| Crystal | Symmetry | Functional | Theoretical limit of the maximum energy product (self-consistent r2SCAN) [kJ/m³] | μ_0M (r2SCAN) [T] |
|---|---|---|---|---|
| TaCoP | Pnma, No. 62 | r2SCAN meta-GGA | 11 | 0.23 |
| Mg₂FeOsO₆ | R3, No. 146 | r2SCAN meta-GGA | 10 | 0.22 |